{"compound": "Si(111) with one H on each top Si atom", "system": "etch step (*Si)3SiH + HF(g) → (*Si)3SiF + H2(g) (HF replacing H), 1.15 nm² cell", "method": "transition-state theory on ωB97M-V//r2SCAN+rVV10 with a CCSD(T) cluster correction", "remark": "r2SCAN+rVV10 missed its lab check on barriers", "log10 of the rate in s⁻¹ at which a free site reacts over the barrier with the gas at 1 Torr, 25 °C": -21.8, "log10 of the rate in s⁻¹ at which a free site reacts over the barrier with the gas at 1 Torr, 250 °C": -11.0, "log10 of the rate in s⁻¹ at which a free site reacts over the barrier with the gas at 1 Torr, 600 °C": -5.1}
{"compound": "4H-SiC(0001), with one OH on each top Si atom", "system": "etch step (*C)3Si(OH) + HCl(g) → (*C)2SiCl(OH) + *CH (HCl breaking the Si-C back bond), 0.98 nm² cell", "method": "transition-state theory on HSE06-D3(BJ)//r2SCAN+rVV10 with a ωB97M-V cluster correction", "remark": "r2SCAN+rVV10 missed its lab check on barriers; on the hexagonally stacked one of this polytype's two terraces", "log base 10 of the number of barrier crossings per second per open site from the gas at 25 °C and 1 Torr": -61.3, "log base 10 of the number of barrier crossings per second per open site from the gas at 250 °C and 1 Torr": -34.1, "log base 10 of the number of barrier crossings per second per open site from the gas at 600 °C and 1 Torr": -19.6, "log₁₀ of the surface reaction rate constant k (s⁻¹) from the adsorbed state at 25 °C": -56.2, "log₁₀ of the surface reaction rate constant k (s⁻¹) from the adsorbed state at 250 °C": -27.1, "log₁₀ of the surface reaction rate constant k (s⁻¹) from the adsorbed state at 600 °C": -11.6}
{"compound": "bare AlN(101̄0) surface", "system": "reaction SiH4(g) → SiH3* + H* (dissociative adsorption; SiH3 goes to the Al atom and H to the N atom) at two top atoms that surface each other across a trough (bare Al and bare N), 1.23 nm² cell", "method": "transition-state theory on ωB97M-V//r2SCAN+rVV10", "remark": "r2SCAN+rVV10 missed its lab check on barriers", "decadic logarithm of the rate per available site in 1/s, from the gas phase over the barrier, at 1 Torr and 1100 °C": 2.4, "decadic logarithm of the rate per available site in 1/s, from the gas phase over the barrier, at 1 Torr and 1350 °C": 2.7, "decadic logarithm of the rate per available site in 1/s, from the gas phase over the barrier, at 1 Torr and 1600 °C": 2.9, "log10 k (s⁻¹) for barrier crossing from the adsorbed state, 1100 °C": 9.6, "log10 k (s⁻¹) for barrier crossing from the adsorbed state, 1350 °C": 10.1, "log10 k (s⁻¹) for barrier crossing from the adsorbed state, 1600 °C": 10.4}
{"compound": "clean Si(001)-(2×1) with one top-layer As neighbour that is not bonded to the reaction site, at the nearest like site", "system": "reaction GeH4(g) → GeH3* + H* (dissociative adsorption) at the two atoms of one dimer (bare Si and bare Si), 2.36 nm² cell", "method": "transition-state theory on HSE06-D3(BJ)//r2SCAN+rVV10", "remark": "r2SCAN+rVV10 missed its lab check on barriers", "decadic logarithm of the rate per available site in 1/s, from the gas phase over the barrier, at 1 Torr and 400 °C": 3.7, "decadic logarithm of the rate per available site in 1/s, from the gas phase over the barrier, at 1 Torr and 600 °C": 3.6, "decadic logarithm of the rate per available site in 1/s, from the gas phase over the barrier, at 1 Torr and 800 °C": 3.5, "decadic logarithm of the rate per available site in 1/s, from the gas phase over the barrier, at 1 Torr and 1000 °C": 3.5, "log10 k (s⁻¹) for barrier crossing from the adsorbed state, 400 °C": 9.9, "log10 k (s⁻¹) for barrier crossing from the adsorbed state, 600 °C": 10.4}
{"compound": "clean Si0.75Ge0.25(001)-2×1, strained to the lattice of Si (−1.0%)", "system": "reaction SiH4(g) → SiH3* + H* (dissociative adsorption; SiH3 goes to the Ge atom and H to the Si atom) at the two atoms of one dimer (bare Si and bare Ge), 2.36 nm² cell", "method": "transition-state theory on HSE06-D3(BJ)//r2SCAN+rVV10", "remark": "r2SCAN+rVV10 missed its lab check on barriers; one random arrangement of the alloy", "decadic logarithm of the rate per available site in 1/s, from the gas phase over the barrier, at 1 Torr and 400 °C": 3.1, "decadic logarithm of the rate per available site in 1/s, from the gas phase over the barrier, at 1 Torr and 600 °C": 3.1, "decadic logarithm of the rate per available site in 1/s, from the gas phase over the barrier, at 1 Torr and 800 °C": 3.2, "decadic logarithm of the rate per available site in 1/s, from the gas phase over the barrier, at 1 Torr and 1000 °C": 3.3, "log10 k (s⁻¹) for barrier crossing from the adsorbed state, 400 °C": 8.9, "log10 k (s⁻¹) for barrier crossing from the adsorbed state, 600 °C": 9.7}
{"compound": "fluorine-terminated (0001) surface of α-quartz SiO₂ (9.7 F atoms per nm²)", "system": "etch step (*O)SiF3 + CF2(g) → SiF3-CF2-*O (CF2 inserting into the Si-O back bond; once the site has reacted with 1 HF), 1.44 nm² cell", "method": "transition-state theory on r2SCAN+rVV10", "remark": "this method missed its lab check on barriers", "log base 10 of the number of barrier crossings per second per open site from the gas at 25 °C and 1 Torr": -15.2, "log base 10 of the number of barrier crossings per second per open site from the gas at 250 °C and 1 Torr": -8.6, "log base 10 of the number of barrier crossings per second per open site from the gas at 600 °C and 1 Torr": -4.9, "log₁₀ of the surface reaction rate constant k (s⁻¹) from the adsorbed state at 25 °C": -8.7, "log₁₀ of the surface reaction rate constant k (s⁻¹) from the adsorbed state at 250 °C": -0.8, "log₁₀ of the surface reaction rate constant k (s⁻¹) from the adsorbed state at 600 °C": 3.4}
{"compound": "otherwise clean GaAs(001)-c(4×4)α", "system": "reaction H2(g) + CH3* → H* + CH4(g) (exchange with a surface group; the molecule's H atom bonds to the surface group's C atom, and the rest of the molecule stays on the surface) at a surface Ga atom, a neighbouring As bears H, the dimer is the middle one of its block, 1.28 nm² cell", "method": "transition-state theory on RPBE//r2SCAN+rVV10", "remark": "not checked against measurements", "decadic logarithm of the rate per available site in 1/s, from the gas phase over the barrier, at 1 Torr and 400 °C": -10.7, "decadic logarithm of the rate per available site in 1/s, from the gas phase over the barrier, at 1 Torr and 550 °C": -7.9, "decadic logarithm of the rate per available site in 1/s, from the gas phase over the barrier, at 1 Torr and 700 °C": -5.9}
{"compound": "clean Si(001)-(2×1) with one top-layer P neighbour that is not bonded to the reaction site, at the nearest like site", "system": "reaction AsH3(g) → AsH2* + H* (dissociative adsorption) at the two atoms of one dimer (bare Si and bare Si), 2.36 nm² cell", "method": "transition-state theory on rev-vdW-DF2//r2SCAN+rVV10", "remark": "r2SCAN+rVV10 missed its lab check on barriers", "decadic logarithm of the rate per available site in 1/s, from the gas phase over the barrier, at 1 Torr and 400 °C": 4.0, "decadic logarithm of the rate per available site in 1/s, from the gas phase over the barrier, at 1 Torr and 600 °C": 3.7, "decadic logarithm of the rate per available site in 1/s, from the gas phase over the barrier, at 1 Torr and 800 °C": 3.5, "decadic logarithm of the rate per available site in 1/s, from the gas phase over the barrier, at 1 Torr and 1000 °C": 3.4}
{"compound": "otherwise H-covered Si(001)-2×1", "system": "reaction SiH3CH3(g) → SiH3* + CH3* (dissociative adsorption; SiH3 goes to the Ge atom and CH3 to the Si atom) at neighbouring atoms of two dimers in one row (bare Si and bare Ge), 2.36 nm² cell", "method": "transition-state theory on HSE06-D3(BJ)//r2SCAN+rVV10", "remark": "r2SCAN+rVV10 missed its lab check on barriers", "decadic logarithm of the rate per available site in 1/s, from the gas phase over the barrier, at 1 Torr and 400 °C": -2.2, "decadic logarithm of the rate per available site in 1/s, from the gas phase over the barrier, at 1 Torr and 600 °C": -1.2, "decadic logarithm of the rate per available site in 1/s, from the gas phase over the barrier, at 1 Torr and 800 °C": -0.6, "decadic logarithm of the rate per available site in 1/s, from the gas phase over the barrier, at 1 Torr and 1000 °C": -0.2, "log10 k (s⁻¹) for barrier crossing from the adsorbed state, 400 °C": 4.2, "log10 k (s⁻¹) for barrier crossing from the adsorbed state, 600 °C": 6.0}
{"compound": "H/In₀.₂₅Ga₀.₇₅N(0001), with the reaction site excluded from the H coverage", "system": "reaction NH3(g) + CH3* → NH2* + CH4(g) (exchange with a surface group; the molecule's H atom bonds to the surface group's C atom, and the rest of the molecule stays on the surface) at a surface Ga atom, H on three top atoms in four, a neighbouring Ga bears H, 1.11 nm² cell", "method": "transition-state theory on RPBE//r2SCAN+rVV10", "remark": "not checked against measurements; one random arrangement of the alloy", "decadic logarithm of the rate per available site in 1/s, from the gas phase over the barrier, at 1 Torr and 700 °C": -0.4, "decadic logarithm of the rate per available site in 1/s, from the gas phase over the barrier, at 1 Torr and 900 °C": 0.1, "decadic logarithm of the rate per available site in 1/s, from the gas phase over the barrier, at 1 Torr and 1100 °C": 0.4, "log10 k (s⁻¹) for barrier crossing from the adsorbed state, 700 °C": 5.8, "log10 k (s⁻¹) for barrier crossing from the adsorbed state, 900 °C": 7.0, "log10 k (s⁻¹) for barrier crossing from the adsorbed state, 1100 °C": 7.8}
{"compound": "β-Si₃N₄(0001) substrate with reactive-site densities of 6.0 NH₂/nm² and 6.0 NH/nm²", "system": "reaction N-Si(SiCl3)Cl2* + H → N-Si(SiCl3)Cl* + HCl (ligand's removal by a hydrogen atom; following N-H* + Si2Cl6 → N-Si(SiCl3)Cl2* + HCl; the grafted Si is bonded to one NH of the surface; SiCl3 = trichlorosilyl), 1.50 nm² cell", "method": "transition-state theory on rev-vdW-DF2//r2SCAN+rVV10", "remark": "not checked against measurements", "decadic logarithm of the rate per available site in 1/s, from the gas phase over the barrier, at 1 Torr and 100 °C": 1.9, "decadic logarithm of the rate per available site in 1/s, from the gas phase over the barrier, at 1 Torr and 200 °C": 2.6, "decadic logarithm of the rate per available site in 1/s, from the gas phase over the barrier, at 1 Torr and 300 °C": 3.1, "decadic logarithm of the rate per available site in 1/s, from the gas phase over the barrier, at 1 Torr and 400 °C": 3.4}
{"compound": "Ge(111) surface with Cl termination", "system": "reaction H2(g) + Cl* → H* + HCl(g) (exchange with a surface group; the two bonds swap partners) at a surface Ge atom, 1.25 nm² cell", "method": "transition-state theory on HSE06-D3(BJ)//r2SCAN+rVV10 with a ωB97M-V cluster correction", "remark": "not checked against measurements", "decadic logarithm of the rate per available site in 1/s, from the gas phase over the barrier, at 1 Torr and 300 °C": -15.9, "decadic logarithm of the rate per available site in 1/s, from the gas phase over the barrier, at 1 Torr and 400 °C": -13.0, "decadic logarithm of the rate per available site in 1/s, from the gas phase over the barrier, at 1 Torr and 500 °C": -10.8}